Simulation summary

Ba(OH)Br·2H2O in P4/nmm by r²SCAN+rVV10 -> average volume of barium atoms by Bader partitioning 25.2 Å³, average volume of oxygen atoms by Bader partitioning 16.2 Å³, average volume of hydrogen atoms by Bader partitioning 1.8 Å³, average volume of bromine atoms by Bader partitioning 37.2 Å³
Sn5Rh3La2 in Ibam by DFT-r2SCAN -> average volume of lanthanum atoms by Bader partitioning 23.1 Å³, average volume of rhodium atoms by Bader partitioning 22.3 Å³, average volume of tin atoms by Bader partitioning 22.9 Å³
Ca3Ag2Al9 in Immm by DFT-r2SCAN -> average volume of calcium atoms by Bader partitioning 14.0 Å³, average volume of silver atoms by Bader partitioning 25.4 Å³, average volume of aluminum atoms by Bader partitioning 20.8 Å³
Sn9In2Ba in R-3m by DFT-r2SCAN -> average volume of barium atoms by Bader partitioning 31.5 Å³, average volume of indium atoms by Bader partitioning 31.3 Å³, average volume of tin atoms by Bader partitioning 30.4 Å³
ZnIrTi2 in Cmcm by DFT-r2SCAN -> average volume of titanium atoms by Bader partitioning 10.1 Å³, average volume of iridium atoms by Bader partitioning 23.8 Å³, average volume of zinc atoms by Bader partitioning 15.8 Å³
Ga2ZnAg6 in C2/m by DFT-r2SCAN -> average volume of silver atoms by Bader partitioning 17.6 Å³, average volume of zinc atoms by Bader partitioning 13.5 Å³, average volume of gallium atoms by Bader partitioning 15.3 Å³
CrF5 in C2/c by r²SCAN+U+rVV10 -> average volume of chromium atoms by Bader partitioning 5.8 Å³, average volume of fluorine atoms by Bader partitioning 13.3 Å³
Mg12In6Ga in R-3 by DFT-r2SCAN -> average volume of magnesium atoms by Bader partitioning 10.8 Å³, average volume of indium atoms by Bader partitioning 44.9 Å³, average volume of gallium atoms by Bader partitioning 36.7 Å³